DFT (r2SCAN) gives trigonal Ga<sub>2</sub>Zr<sub>8</sub>C<sub>3</sub>N<sub>3</sub> (P-3m1) a width of the hyperbolic region of 0.00 eV and a mean ε2 over 800–2500 nm (interband only, no Drude term) of 35.
DFT (r2SCAN) predicts that Y3Au4Ge2 (C2/m) has a width of the hyperbolic region of 0.00 eV and a mean ε2 over 800–2500 nm (interband only, no Drude term) of 36.
DFT (r2SCAN) gives orthorhombic Al<sub>5</sub>Pt<sub>4</sub>Sr<sub>2</sub> (Fmmm) a width of the hyperbolic region of 0.00 eV and a mean ε2 over 800–2500 nm (interband only, no Drude term) of 42.
DFT (r2SCAN) gives rhombohedral Pd<sub>3</sub>S<sub>2</sub> (R32) a width of the hyperbolic region of 0.00 eV and a mean ε2 over 800–2500 nm (interband only, no Drude term) of 40.
DFT (r2SCAN) gives orthorhombic Ag<sub>10</sub>YSr (Pmmm) a width of the hyperbolic region of 0.00 eV and a mean ε2 over 800–2500 nm (interband only, no Drude term) of 31.
DFT (r2SCAN) gives monoclinic Ga<sub>2</sub>ZnCu<sub>6</sub> (C2/m) a width of the hyperbolic region of 0.00 eV and a mean ε2 over 800–2500 nm (interband only, no Drude term) of 22.
DFT (r2SCAN) predicts that tetragonal Zn<sub>9</sub>AgRu<sub>2</sub> (P4/mmm) has a width of the hyperbolic region of 0.00 eV and a mean ε2 over 800–2500 nm (interband only, no Drude term) of 32.
DFT (r2SCAN) predicts that tetragonal Pt<sub>7</sub>CaSb<sub>2</sub>P<sub>2</sub> (I4/mmm) has a width of the hyperbolic region of 0.00 eV and a mean ε2 over 800–2500 nm (interband only, no Drude term) of 39.
DFT (r2SCAN) predicts that LaSn5 (Immm) has a width of the hyperbolic region of 0.00 eV and a mean ε2 over 800–2500 nm (interband only, no Drude term) of 55.
DFT (r2SCAN) predicts that rhombohedral In<sub>3</sub>Pt<sub>2</sub>Li<sub>3</sub> (R3m) has a width of the hyperbolic region of 0.00 eV and a mean ε2 over 800–2500 nm (interband only, no Drude term) of 31.
DFT (r2SCAN) predicts that tetragonal Sn<sub>2</sub>InCa<sub>3</sub> (P4/mmm) has a width of the hyperbolic region of 0.00 eV and a mean ε2 over 800–2500 nm (interband only, no Drude term) of 37.
DFT (r2SCAN) gives orthorhombic In<sub>4</sub>Au<sub>4</sub>Ba<sub>3</sub> (Immm) a width of the hyperbolic region of 0.00 eV and a mean ε2 over 800–2500 nm (interband only, no Drude term) of 36.